When MoMn<sub>2</sub>N [R3m] (-1% biaxial strain in the (11-20) plane) is calculated with HISS, the theoretical band gap E<sub>g</sub> is 0.00 eV.
When Ga<sub>2</sub>Al<sub>2</sub>BP<sub>5</sub> [R3m] (R3m order with 43% unlike pairs) is calculated with GW (G₀W₀@r2SCAN), the theoretical band gap E<sub>g</sub> is 1.81 eV.
We ran evGW0@PBEsol on Mo<sub>2</sub>W<sub>2</sub>SeTe<sub>7</sub> [P3m1] (+1% uniaxial strain along [1-100]) and found that its theoretical band gap E<sub>g</sub> is 0.90 eV.
We ran r2SCAN+SOC on GaBi<sub>2</sub>Zr<sub>3</sub> [Cmcm] and found that its theoretical band gap E<sub>g</sub> is 0.00 eV.